TiN(111)–orthorhombic Hf$_{0.5}$Zr$_{0.5}$O$_2$–TiN(111) sandwich structure with its oxygen content raised by 5.6 atoms/nm², Ti atom (bonded to 3 N at 2.06 to 2.13 Å, 1 C at 2.08 Å and 2 O at 2.14 to 2.23 Å; bonded to the added C; in the electrode's outer plane that the polarization points towards) at C on O's site (1.4 Å outside the electrode's outer plane that the polarization points towards) in a stack
functional: LAK ΔSCF on r2SCAN geometries
remark: atoms' shifts narrowly missed their lab check; one small model of the interface; the oxide has a head-to-head domain wall
XPS binding energy of Ti 2p3/2 with respect to the Fermi level, calibrated to a single experimental line: 454.66 eV
ΔE$_B$(Ti 2p) relative to the electrode-interior average without the defect: -0.36 eV

bare Ru(0001), phenylphosphonic acid adsorbed, 1.01 nm² cell
functional: r2SCAN+rVV10
d$_{min}$(C_molecule–Ru_surface): 2.13 Å
d$_{min}$(O_molecule–Ru_surface): 2.17 Å
max. intramolecular C-C elongation (adsorbed vs. gas phase): 5 %
Q$_{Bader}$(adsorbate): -0.63 e

bare Mo(110) slab, inhibitor layer of phenol (bound by phenol → C6H5O* + ½ H2), 0.7 molecules per nm² in a 1.54 nm² surface cell
functional: r2SCAN+rVV10
van der Waals surface coverage: 0.24
diameter of the largest opening between the molecules: 8.2 Å
mean vertical distance from the surface to the molecules' topmost atoms: 2.9 Å

charge-compensated Ga-doped tetragonal ZrO$_2$ (P42/nmc) with Ga on 6.25% of cation sites and vacancies on 1.56% of O sites, on a (111) polar-phase template at +1% epitaxial strain, in its own energetically favored orientation, one Zr$_{30}$Ga$_2$O$_{63}$ quasirandom configuration
functional: PBEsol
remark: not checked against measurements
shortest pseudocubic lattice parameter: 5.076 Å
intermediate pseudo-cubic cell parameter: 5.080 Å
longest cell edge in the pseudocubic setting: 5.202 Å

amorphous In-Ga-Zn-O (In:Ga:Zn = 1:4:1), Ga atom (neighbours O at 1.81, 1.81 and 1.87 Å; nearest metal Ga at 3.14 Å; 1.75 Å from the defect) with the most spin in its sphere at an O vacancy (charge +1; the missing O was bonded to 3 Ga; nearest metals Ga at 1.7 Å, Ga at 2.1 Å, Ga at 2.4 Å, Ga at 3.4 Å and In at 3.6 Å)
functional: HSE06 on r2SCAN geometries
remark: not checked against measurements; a learned potential made the glass; this method's Ga and In couplings were 30 to 70% too small in two measured radicals; the isotropic part lacks core polarization; this form is never the stable one in HSE06
⁶⁹Ga isotropic hyperfine coupling constant: 1006 MHz
⁶⁹Ga hyperfine tensor principal component with the smallest absolute value: 953 MHz
principal ⁶⁹Ga HFCC (middle in magnitude): 954 MHz
⁶⁹Ga hyperfine coupling A$_{zz}$ (largest-magnitude principal value): 1113 MHz

gaseous MoEtCl3⁻, quartet, anion of: trichloro(ethyl)molybdenum
functional: ωB97X-D3(BJ)
maximum Cl–Mo–Cl valence angle: 146 °

titanium(III) nitride (#225)
functional: PBEsol on rescaled r2SCAN geometries
remark: not checked against measurements
bulk ballistic G/A along [111] (T = 300 K): 1.33 ×10¹⁵ S/m²

Si-Si bond scission by HF$_2$⁻(aq) across the SiH-Si dimer of the H-passivated Si9 cage cut from Si(100) to model silicon, 1 M etchant, 3 more waters treated explicitly, associative channel
functional: r2SCAN-D4/SMD//B3LYP-D4
remark: this method missed its lab check; the change with temperature is unreliable
decadic logarithm of the Eyring–Polanyi rate per bond in s⁻¹ at 80 °C with etchant at 1 mol dm⁻³: 0.2

amorphous Al2O3 on amorphous InGa3Zn2O8, Al atom (bonded to 5 O at 1.75 to 2.07 Å; 2.2 Å from the defect's centre; 2.9 Å into the amorphous Al2O3 from the interface) at an O vacancy (charge +2; 5.2 Å into the amorphous Al2O3 from the interface) in a stack
functional: r2SCAN ΔSCF on HSE06 geometries
remark: atoms' shifts narrowly missed their lab check; one small model of the interface; the frozen core made Al's shifts 12% off in test molecules
Al 2p binding energy shift with respect to the same atom without the defect: 0.95 eV

non-polar orthorhombic (Pbcn) HfO2 with Zr on 25% of the cation sites, with the dopants filling adjacent cation planes in turn, normal to the polar phase's c axis, fully relaxed Hf$_{24}$Zr$_8$O$_{64}$ supercell
functional: HSE06 on r2SCAN+rVV10 geometries
remark: not checked against measurements
HOMO offset relative to the polar orthorhombic Pca2_1 phase, with levels aligned at the anions: -0.42 eV
conduction band minimum relative to that of the polar Pca21 phase (aligned at the anions): 0.25 eV

Nb5Ge3 (I4/mcm), r2SCAN structure
functional: HSE06 + Boltzmann transport with a constant relaxation time
remark: the same calculation in r2SCAN missed its lab check on Hall coefficients for a constant mean free path
ordinary R$_H$ at 295 K (H ∥ a, low-field limit, negative if electron-like): -11.0 ×10⁻¹⁰ m³/C
low-field ordinary Hall coefficient R$_H$ at 295 K for B ∥ c: -4.93 ×10⁻¹⁰ m³/C
ordinary Hall coefficient R$_0$ in the weak-field limit at 295 K, averaged over directions (negative for electron-like carriers): -9.00 ×10⁻¹⁰ m³/C

hydroxylated monoclinic ZrO2(-111), with 4.5 bridging OH per nm², reaction [C4H9S]* + MoO2Cl2 → Cl* + [C4H9S]MoO2Cl at a full inhibitor layer of butanethiol (bound by BuSH + OH* → C4H9S* + H2O; 3.0 per nm²), less one molecule per cell,, 1.33 nm² cell, gas at 10 Pa
functional: transition-state theory on optB88-vdW//r2SCAN+rVV10
remark: not checked against measurements; no saddle was found; the adsorbed product is only the whole precursor, with a bridging ligand; the products lie above the transition state; with estimated vibrations
log10 of net reaction events per site per second at 250 °C, disregarding competing reactions: -2.1
log10 of net reaction events per site per second at 400 °C, disregarding competing reactions: 2.8
log10 of net reaction events per site per second at 550 °C, disregarding competing reactions: 3.9

Ni(CH$_2$CHCH$_2$)(CH$_2$CCH$_2$)(ads) → Ni(CH$_2$CHCH$_2$)(ads) + CH$_2$CCH$_2$(ads) on δ-Ni$_2$Si(100) with Ni termination, axes b < a < c
functional: optB88-vdW//rev-vdW-DF2
remark: this method puts whole depositions too far uphill
surface reaction energy ΔE, each adsorbate in its own cell: 0.11 eV

a-SiO$_2$ with a surface OH coverage of 4.1 per nm², reaction [C5H13O2Si]* + Ru(PhEt)(Et-chd) → [C5H13O2Si]Ru(PhEt)* + Et-chd (Ru(PhEt)(Et-chd) = (1-ethyl-1,4-cyclohexadiene)(ethylbenzene)ruthenium) at a full inhibitor layer of trimethoxy(propyl)silane (bound by Si(nPr)(OMe)3 + H* → SiC5H13O2* + CH4O; 2.8 per nm²), 1.45 nm² slab cell, gas phase at 10 Pa
functional: transition-state theory on optB88-vdW//r2SCAN+rVV10
remark: not checked against measurements; crowded by its periodic images; from a constrained structure, not a true saddle; one patch of a glass that a learned potential made; the constraint may raise the top; the slab has a lower form; the true top may be higher; with estimated vibrations
Arrhenius activation energy referenced to the adsorbed state at 250 °C: 2.94 eV
log10 of the rate constant from the adsorbed state in s⁻¹ at 250 °C: -15.4

gas-phase reaction Al(CH3CH(CH3)O)(CH3)2 + Si(OOH)(OSiH3)3 → Al(OOSi(OSiH3)3)(CH3CH(CH3)O)(CH3) + CH4, second reactant: a molecular model of a hydroperoxide; surface modeled: silica
functional: ωB97X-D3(BJ)
remark: another of the model's groups binds in the highest saddle, which may lie too low
activation entropy at 298 K and 1 bar relative to the separated reactants on the singlet surface: -279.1 J/(mol K)
change in zero-point energy on going from the free reactants to the singlet transition state: 3.6 kJ/mol

wurtzite gallium mononitride, point defect Fe$_{\mathrm{Ga}}$, charge 0, spin 5/2, about C3v symmetry, nucleus: N with 3 Ga at 1.95 Å and 1 Fe at 1.97 Å, 1.97 Å from the atom with the most spin
functional: HSE06
¹⁴N isotropic hyperfine coupling constant: 5.04 MHz
axial part b of the ¹⁴N hyperfine interaction (A∥ = a$_{iso}$ + 2b): 0.95 MHz
C$_Q$(¹⁴N): -0.75 MHz
electric field gradient asymmetry parameter: 0.00
Voronoi atomic spin population ρ: 0.162 electrons
integrated s spin density inside the atomic PAW sphere: 0.010 electrons

the gas-phase reaction Si(nPr)(OMe)3 + H2O → Si(nPr)(OH)(OMe)2 + MeOH
functional: ωB97M-V//PBE0-D3(BJ)
remark: not checked against measurements
molar enthalpy of reaction, Δ_rH_m, at 298 K: 1.4 kJ/mol
reaction Gibbs free energy at 298 K and 1 bar: -3 kJ/mol
reaction Gibbs free energy at 500 K and 1 bar: -8 kJ/mol
reaction Gibbs free energy at 700 K and 1 bar: -13 kJ/mol

third transition state in the aqueous cleavage of the V-O bond of VO(OH)2-OVO(OH)2 (a cluster model of V2O5) by F⁻, 3 further explicit waters, etchant at 1 mol/L, a path on which the metal first binds the new group; at this point: V-O breaks
functional: ωB97M-V/SMD//B3LYP-D4
Wiberg bond order between the central V and the leaving O: 0.04
q$_{IAO}$(central V): 1.48 e
IAO charge on the leaving O: -0.82 e

β-Si$_3$N$_4$ (0001) facet functionalized with NH$_2$ at 6.0/nm² and NH at 6.0/nm², C atom (in C4H14HfN3; bonded to 3 H and N; one of 4 alike) of the adsorbed product of the step N-Hf(NMe2)3* + NH3 → N-Hf(NH2)(NMe2)2* + HNMe2 (earlier: Hf(NMe2)4 binds at N-H and loses NMe2 as HNMe2), 0.67 nm⁻² coverage
functional: PBEsol ΔSCF on r2SCAN+rVV10 geometries
remark: not checked against measurements; the product may have lower forms
ΔE$_B$(C 1s) vs. C bonded to 3 H and 1 N in Hf(NMe2)4(g): -1.76 eV

the reaction CH3NCCH2* → CH3NCCH* + H* on Sc/Si-terminated ScSi(010) (axes c < a < b)
functional: harmonic transition-state theory on optB88-vdW//rev-vdW-DF2
remark: the same calculation in rev-vdW-DF2 missed its lab check on barriers
200 °C forward rate constant, log10(k/s⁻¹): 6.0
300 °C forward rate constant, log10(k/s⁻¹): 7.3
400 °C forward rate constant, log10(k/s⁻¹): 8.2
lg(k$_{rev}$/s⁻¹) at 300 °C, site-normalised, unit coverages: 4.3
log₁₀ of the surface reaction probability per collision from the gas phase at 300 °C: 0.0

intermediate IM2 in the Si-Ge bond-breaking reaction of OH⁻(aq) with the SiGe model cluster Si(GeH$_3$)$_2$F-GeH$_3$, 3 further explicit waters, etchant at 1 mol/L, associative path; at this point: with the bond broken and a new group on the center
functional: ωB97M-V/SMD//B3LYP-D4
q$_{IAO}$(central Si): 1.17 e
IAO charge on the leaving Ge: -0.42 e
Wiberg bond index of the newly formed Si–O bond: 0.80

indium gallium oxide (amorphous, 1 In per 1 Ga), O atom (neighbours Ga at 1.87 Å (which has 4 O), Ga at 1.89 Å (5 O), In at 2.02 Å (5 O)), non-defective cell, melt-quench realization 3, spectrum broadened by 1 eV, photon energies calibrated using the experimental ZnO peak
functional: r2SCAN with a full core hole
remark: not checked against measurements; a learned potential made the glass
O K-edge absorption cross section at the 1st of 3 peaks: 0.93 Mb
O K-edge XAS peak cross-section (peak 2 of 3): 0.96 Mb
photoabsorption cross-section σ at the 3rd of 3 O K-edge peaks: 0.77 Mb

amorphous Al2O3 between W(110) electrodes, Al atom (bonded to 4 O at 1.77 to 1.85 Å; 3.6 Å into the amorphous Al2O3 from the electrode's outer plane) in a stack
functional: r²SCAN
remark: one small model of the interface; the stack has a lower, rebuilt form
ground-state atoms-in-molecules (AIM) charge on Al: 2.58 e
electron gain on the core-hole atom in bands within about 1 eV of the Fermi level: 0.03

wurtzite AlN with Y on 8.33% of the cation sites, (0001) film at +3% biaxial strain, one quasi-random Al44Y4N48 cell
functional: PBEsol
remark: the same calculation in HSE06 missed its lab check
calculated VBM–CBM gap (counting any defect levels): 3.18 eV